formula & space group & case & functional & largest lasting moment of a d shell in the paramagnet [μB] & largest instantaneous moment of a d shell [μB] \\
\hline
orthorhombic intermetallic Mn$_2$Fe$_2$Pd$_3$ & Imm2, No. 44 & +6.75% [100]/[010] shear strain & PBEsol+DMFT & 2.836 & 3.224 \\
tetragonal neodymium manganese rhenium germanide (Nd$_2$MnReGe$_2$) & P$\bar{4}$m2, No. 115 & - & PBEsol+DMFT & 2.781 & 3.120 \\